Crystal & Space group & Case & Method & Remark & Stretching force constant between H and N (the nearest N) [eV/Å²] & Stretching force constant between H and Ga (the nearest Ga) [eV/Å²] & Stretching force constant between H and Ga (the 2nd to 4th nearest Ga) [eV/Å²] \\
\hline
wurtzite gallium mononitride & #186 & H interstitial defect, charge state +1 & r2SCAN meta-GGA & rough, as an atom is too loosely held to be harmonic & 40.3 & 1.6 & 1.2 \\